Simulation summary

Task: estimate the HSE06 hybrid DFT result for a substitutional germanium impurity at the tellurium site (Ge(Te)) in cubic zinc telluride (charge -2).
Answer: d(Ge–Zn) for the 4 closest Zn atoms 2.37 angstrom and Ge–Zn stretching force constant for the 4 nearest Zn neighbors 7.2 eV/Å²